At the r²SCAN+rVV10 level, Ta_W in freestanding 1L WSe2 (2H phase, biaxial strain ε = +2%) shows a thermodynamically stable charge state with the Fermi level at mid-gap of -1 e.
At the rev-vdW-DF2 level, vanadium on W's site in free-standing monolayer 2H-WTe2 shows a thermodynamically stable charge state with the Fermi level at mid-gap of -1 e.